{"compound": "zero-bias MIM junction of FE Hf₀.₅Zr₀.₅O₂(001) (Pca2_1) with Mo(110) on both sides", "system": "film 8 cation planes thick, ordered alloying, bcc Mo at the film's in-plane lattice constant, sharp monodomain, cubic fluorite reference for P, Nb monolayer substituting the top electrode's film-side first plane, polarization pointing from the bottom interface toward the top", "method": "LDA on r2SCAN+rVV10 geometries", "remark": "not checked against measurements", "change in the top-interface n-type Schottky barrier height relative to the unmodified interface [eV]": -0.25}
{"compound": "a shorted capacitor of polar (Pca21) Hf0.5Zr0.5O2 (111) between Ru(0001) electrodes", "system": "6 cation planes thick, ordered alloy, hcp Ru strained to fit the film, abrupt single-domain model, polarization counted from cubic fluorite, with Ta in place of the metal of the electrode's first plane at its top interface, polarized away from the top interface", "method": "r2SCAN+rVV10", "remark": "not checked against measurements; an electrode reconstructed", "change in the top-interface n-type Schottky barrier height relative to the unmodified interface [eV]": -0.55}
{"compound": "shorted MIM capacitor with a wurtzite Al₀.₆₇Sc₀.₃₃N(0001) dielectric and Pt(111) electrodes", "system": "8 cation planes, ordered alloy with zigzag chains of the minority cation, fcc Pt strained to the film, abrupt single-domain model, first metal plane of the top electrode replaced by Ru, polarization pointing toward the top interface", "method": "TASK on r2SCAN+rVV10 geometries", "remark": "not checked against measurements", "change in the top-interface n-type Schottky barrier height relative to the unmodified interface [eV]": -0.46}